{"compound": "copper (Cu)", "space_group": "Fm-3m", "system": "interstitial hydrogen atom paired with a substitutional phosphorus atom on the copper site, 108-site supercell, pair separation 3.16 Å, 3 common host neighbors, H coordinated by 6 Cu", "method": "r2SCAN", "change in the relaxation volume on pairing [Å³]": 0.4, "largest displacement of a host atom [Å]": 0.04, "Bader charge of H [e]": -0.29, "shortest H-Cu distance [Å]": 1.83, "Bader charge of P [e]": -0.58, "shortest P-Cu distance [Å]": 2.48}